{"compound": "Ru2Mn2YLaP4", "space_group": "C222, orthorhombic", "method": "DFT (r2SCAN)", "volume [A^3/atom]": 15.8}
{"compound": "Ti3Au2NiGaAl2", "space_group": "Amm2", "method": "DFT (r2SCAN)", "calculated band-gap energy [eV]": 0.00}